| crystal | case | method | remark | energy of the transition state with respect to the separated reactants [eV] | activation barrier from the adsorbed state [eV] |
|---|---|---|---|---|---|
| a-SiO2 slab with 4.1 surface OH per nm² | reaction O-[C5H13O2Si]* + RuCp2 → O-Ru(C5H5)* + [C5H13O2Si]C5H5 (RuCp2 = bis(cyclopentadienyl)ruthenium) at a full inhibitor layer of trimethoxy(propyl)silane (bound by Si(nPr)(OMe)3 + H* → SiC5H13O2* + CH4O; 2.8 per nm²), A = 1.45 nm² per cell | HSE06-D3(BJ)//r2SCAN+rVV10 | not checked against measurements; from a constrained structure, not a true saddle; one patch of a glass that a learned potential made; the slab has a lower form | 5.06 | 5.61 |